First-principles data

At the RPBE on rescaled r²SCAN geometries level, a free-standing 0.45 nm diameter [2-1-10] nanowire of Re (space group P63/mmc) (3 atoms per repeat) (remark: this method missed its lab check on elements' work functions) shows a WF of 4.41 eV.
According to HISS, the C–F complex (C$_{Si}$–F$_{i}$) in α-quartz SiO$_{2}$ (net spin 1 μB at charge -2 and 0 μB at charge -3) (remark: it has rearranged away from the named sites; a lower electronic state was found; the pair isn't bound at some charges; an unsure charge correction; such values missed their lab check) has a Franck–Condon relaxation energy in charge state -2 after a vertical transition from charge state -3 of 3.89 eV and a Franck–Condon relaxation energy in charge state -3 after a vertical transition from charge state -2 of 3.47 eV.
At the DFT (r2SCAN) level, an H atom (of a hydroxyl; nearest O at 0.997 and 1.74 Å; its O has Zn at 2.01 Å (which has 4 O), Zn at 2.05 Å (4 O), In at 2.42 Å (5 O)) at an O vacancy holding two H (charge +2; as one H on metal and a hydroxyl; the missing O was bonded to 2 In and 2 Zn; nearest metals In at 2.1 Å, In at 2.2 Å, Zn at 2.6 Å, Zn at 3.1 Å and Zn at 3.2 Å) in amorphous In-Ga-Zn oxide (In:Ga:Zn = 2:1:3) (remark: such values missed their lab check, which had only other elements; a learned potential made the glass) shows a ²H NMR quadrupolar coupling parameter C_Q of 0.202 MHz and an EFG asymmetry parameter η of 0.02.
At the DD-RSH-CAM level, a substitutional Er impurity at the Mo site (ErMo) in 2H-MoSe$_{2}$ (remark: a charge may not be stable; this method missed its lab check; 4f levels left out) shows a transition level ε(2-/3-) measured from the VBM of 1.31 eV and a transition level ε(2-/3-) measured down from the CBM of 0.08 eV.
At the PBEsol on r²SCAN geometries level, interstitial Rh (Rh$_{i}$) in NbSi$_{2}$ (space group P6$_{2}$22) (remark: not checked against measurements) shows a heat of solution of Rh from bulk rhodium of 2.03 eV.
At the LAK on r²SCAN geometries level, an O atom (bonded to 4 In; to 3 In without the defect; 3.60 Å from the defect) at interstitial H (charge +1; as a hydroxyl; nearest metals In at 2.6 Å, In at 2.6 Å, In at 2.7 Å, In at 2.7 Å and In at 2.8 Å) in a-In–Ga–Zn–O with cation ratio In:Ga:Zn = 5:1:3 (remark: such values missed their lab check; a learned potential made the glass) shows a ¹⁷O NMR quadrupolar coupling parameter C_Q of 2.70 MHz.
According to HSE06 ΔSCF on r²SCAN+rVV10 geometries, a surface Hf atom (bonded to 5 O and Cl, and to F of the adsorbate; 2.8 Å below the adsorbate-free surface's top heavy atom) beside reacted HF (split into F (on Hf) and H (on Cl)) on chlorine-passivated monoclinic HfO$_{2}$($\bar{1}$11), 2.3 terminal + 6.9 bridging Cl per nm² (coverage 0.76 per nm²) (remark: its lab check passed, but had no case like this; other products may be lower; less sure for a transition metal in a compound) has a Hf 4f7/2 relative binding energy (substrate line set to zero) of 0.12 eV.
At the RPBE on r²SCAN geometries level, Sb migration by the vacancy mechanism in TaN (space group P-6m2) (on Ta's site, paired with a vacancy of Ta) (remark: not checked against measurements) shows a binding energy of the solute–vacancy pair (positive values mean binding) of 0.54 eV.
At the r²SCAN+rVV10 level, Bi_5 on clean Ge(100)-p(2×2) with buckled dimers (lowest form found, unreacted with the surface) (remark: this method missed its lab check; may include a change of the surface itself) shows a −E$_{form}$ per atom of the adsorbed cluster, relative to isolated adatoms (positive = stable) of 0.50 eV and an adatom detachment energy (one atom, final state an isolated adatom) of 0.15 eV.
At the r²SCAN on r²SCAN+rVV10 geometries level, phosphorus substituting for nitrogen at the 180-degree domain wall on (10$\bar{1}$0) in wurtzite AlN (the zigzag inversion boundary IDB*, charge 0, one defect per 185 Å² of wall, wall moving held flat) (remark: not checked against measurements) shows an energy barrier for the domain wall to step through the defect in the easier direction of 5.939 eV, a domain-wall step barrier through the defect, harder direction of 5.998 eV, an overall migration barrier of the domain wall past the defect in the easier direction of 6.092 eV, an E$_{a}$ for domain-wall motion past the defect (overall, hard direction) of 6.130 eV and a ΔE‡ for motion of the undefected domain wall, same area of wall of 6.017 eV.
According to CCSD(T)//ωB97X-D3(BJ), the gas-phase dissociation Pt(CO)3 → Pt(CO)2 + CO (remark: not checked against measurements) has a bond cleavage energy at 0 K of 0.79 eV.
At the ωB97M-V/SMD//B3LYP-D4 with no outer waters level, aqueous [Bi(C6H4O2)(OH)(H2O)2] (roughly square pyramidal, singlet, ligand bound by 2 phenolic O; ligand, in any protonation state: catecholate) shows a HOMO energy of -7.607 eV, a LUMO energy level (E$_{LUMO}$, potentially a diffuse state) of 0.772 eV, a continuum solvation energy of -161.6 kJ/mol and a dipole moment μ of 13.11 D.
According to LC-ωPBE-D3(BJ)/SMD//B3LYP-D4 with no outer waters, the aqueous conversion of [Ce(C2H6O7P2)(H2O)6]⁺ (capped square antiprismatic, doublet, ligand bound by 1 alcohol OH and 2 phosphoryl O, protonated at coordinated alcohol O and phosphoryl O ×2) to [Ce(C2H6O7P2)(H2O)5]⁺ (capped trigonal prismatic, doublet, ligand bound by 2 phosphoryl O, protonated at alcohol O and phosphoryl O ×2) (balanced by liquid water; ligand, in any protonation state: 1-hydroxyethane-1,1-diphosphonate) (remark: not checked against measurements) has a standard Gibbs free energy change at 25 °C of -5.7 kJ/mol.
At the HSE06 on r²SCAN geometries level, a Zn atom (neighbours O at 1.89, 1.96 and 2.09 Å; H at 1.69 Å; nearest metal Zn at 2.71 Å; 1.69 Å from the defect) at an O vacancy holding one H (charge 0; as H on metal; the missing O was bonded to 1 Ga and 2 Zn; nearest metals Ga at 1.8 Å, Zn at 1.9 Å, Zn at 1.9 Å, Zn at 3.2 Å and Zn at 3.3 Å) in amorphous Ga-Zn oxide (Ga:Zn = 1:5) (remark: not checked against measurements; a learned potential made the glass; it may ionize in a larger cell; the isotropic part lacks core polarization; this form is never the stable one in HSE06) shows an A$_{iso}$(⁶⁷Zn) of 7.9 MHz, a principal ⁶⁷Zn HFCC (smallest in magnitude) of 4.8 MHz, a zinc-67 principal hyperfine parameter A of intermediate magnitude of 7.1 MHz and a largest-magnitude principal value of the ⁶⁷Zn hyperfine tensor of 11.7 MHz.
According to HISS, a complex of added sulfur and a trivalent carbon center (back-bonded to three Si) near the interface in SiO$_{2}$-covered polar-face 4H-SiC (0.9 Å into the 4H-SiC from interface 2, the C face, (000-1), of 4H-SiC against SiO2) (remark: one site in one model; the site was built around H, so may be tight; a lower structure may be missing; its depth differs with its charge; not checked against measurements) has a binding energy E$_{b}$ referenced to an isolated S atom, positive for a bound state, with the defect charge unchanged at +1 of 3.04 eV, a binding energy E$_{b}$ referenced to an isolated S atom, positive for a bound state, with the defect charge unchanged at 0 of 2.31 eV, a binding energy relative to an isolated S atom (positive if bound) with the Fermi level at the 4H-SiC valence band maximum of 2.94 eV and an E$_{bind}$(S) (isolated-atom reference, exothermic positive, E$_{F}$ at midgap of 4H-SiC) of 2.31 eV.
At the LAK on r²SCAN geometries level, an O atom (bonded to 3 Ga; 3.04 Å from the defect) at interstitial H (charge +1; as a hydroxyl; nearest metals Ga at 2.3 Å, Ga at 2.3 Å, Ga at 2.5 Å, Ga at 3.3 Å and Ga at 3.3 Å) in amorphous gallium zinc oxide with an atomic Ga:Zn ratio of 5:1 (remark: such values missed their lab check; a learned potential made the glass) shows a ¹⁷O NMR quadrupolar coupling parameter C_Q of 4.90 MHz.
At the HSE06 on r²SCAN geometries level, an O atom (bonded to 1 Ga and 3 Zn; to 1 Ga and 2 Zn without the defect; 3.98 Å from the defect) at interstitial H (charge +1; as a hydroxyl; nearest metals Zn at 2.3 Å, Zn at 2.4 Å, Zn at 2.5 Å, Zn at 2.6 Å and In at 2.8 Å) in amorphous In-Ga-Zn oxide (In:Ga:Zn = 1:3:6) (remark: such values missed their lab check; a learned potential made the glass; includes a lasting rearrangement of the glass; the sign means little, as η is near 1) shows a ¹⁷O NMR quadrupolar coupling parameter C_Q of 1.90 MHz.
At the r²SCAN+rVV10//rev-vdW-DF2 level, dissociation of adsorbed N$_{2}$H$_{4}$ into 2 adsorbed NH$_{2}$ on Ru(0001) at an O precoverage of 5.9 nm⁻² (1.02 nm² cell) (remark: not checked against measurements) shows an energy of reaction with all species adsorbed separately of -1.04 eV.
According to r²SCAN+rVV10, the band of the symmetric C-H stretch of CH3 bonded to Si (3 modes per cell) at the reacting site before the step O-SiMe3* + TiCl4 → O-TiCl3* + SiMe3Cl (earlier: SiMe3(NMe2) binds at O-H and loses NMe2 as HNMe2) on hydroxyl-terminated α-Al$_{2}$O$_{3}$(0001) (15.3 μ-OH/nm²) (1.4 nm² cell) (remark: such values missed their lab check in r2SCAN+rVV10) has a position of the band's lowest-lying mode in the harmonic approximation of 2993 1/cm and a harmonic wave number of the uppermost mode in the band of 3003 1/cm.
According to hybrid DFT (HSE06), the Zn–F complex (Zn$_{Ga}$–F$_{i}$) in GaN (in its lowest form at each charge) (remark: the pair may not be bound; not checked against measurements) has a transition level ε(-/2-) measured from the VBM of 1.45 eV, a pressure coefficient of the (-1/-2) charge transition level with respect to the valence band edge of -5 meV/GPa and a pressure coefficient of the depth of the (-1/-2) charge transition level below the conduction band edge of 43 meV/GPa.
According to r²SCAN+rVV10, the band of the torsion of OH bonded to Ti (the lower in wavenumber of 2 such; 2 modes per cell) on hydroxylated anatase TiO2(001), with 4.7 terminal OH per nm² (1.3 nm² cell) (remark: such values missed their lab check in r2SCAN+rVV10; the real surface's full reconstruction is left out) has a position of the band's lowest-lying mode in the harmonic approximation of 506 1/cm and a harmonic wave number of the uppermost mode in the band of 537 1/cm.
According to PBEsol on r²SCAN geometries, a substitutional Zn impurity at the Ti site (ZnTi) in Ti$_{3}$SiC$_{2}$ (space group P6$_{3}$/mmc) (the lowest of the inequivalent sites) (remark: not checked against measurements) has a defect formation energy of dissolved Zn, chemical potentials fixed by bulk Zn and bulk Ti of 3.81 eV.
According to HSE06 band edges on the r²SCAN+rVV10 line-up, a shorted FeCAP made of (001)-oriented Pca21 Hf$_{0.5}$Zr$_{0.5}$O$_{2}$ and Ir(111) electrodes (8 cation planes thick, ordered alloy, fcc Ir strained to fit the film, abrupt single-domain model, polarization counted from cubic fluorite) (remark: this method missed its lab check; the electrode is strained by up to 6.7%) has a φ$_{Bp}$ at the interface where P points from the film into the electrode of 2.17 eV.
At the rev-vdW-DF2 on r²SCAN+rVV10 geometries level, one Ar atom in amorphous WO3 (at one cell's lowest site, centred 3.17 Å from the nearest atom of the undisturbed glass, closest contact Ar to O 3.24 Å) (remark: not checked against measurements; a learned potential made the glass; its cells are open ones, with large voids) shows an insertion energy (from the gas phase, negative when bound) of -0.23 eV.